Simulation summary

| crystal | symmetry | theory | bulk modulus B0 [GPa] |
|---|---|---|---|
| Y2CuSn | P4/mmm | PBEsol | 72 |
| Ga6ScAlO12 | R-3 | PBEsol | 203 |